| Compound | Symmetry | System | Method | Remark | Result |
|---|---|---|---|---|---|
| single Ir adatom at an A-type step on Ir(111) with Al in every other edge site | - | - | transition-state theory on PBEsol with r²SCAN+rVV10's prefactor | the same calculation in r2SCAN+rVV10 missed its lab check on barriers; the adatom is metastable, as it's lower once it enters or rearranges the surface; the added element's arrangement is assumed; the prefactor is assumed, and may be tenfold off; only a scale, as the barrier is under 3 kT | rate per path of descending the step by exchange (100 °C) 1.3e+11 s⁻¹; rate per path of descending the step by exchange (250 °C) 2.9e+11 s⁻¹; rate per path of descending the step by exchange (400 °C) 4.7e+11 s⁻¹ |
| alpha-Ga2O3 | R-3c | In on Ga's site, neutral, 1e20 defects/cm³ | PBEsol (partly with r²SCAN force constants) + T-matrix and Boltzmann transport | the same calculation in r2SCAN missed its lab check | lattice thermal conductivity at 300 K (perpendicular to c) 14.4 W/(m K); lattice thermal conductivity at 300 K (along c) 14.7 W/(m K) |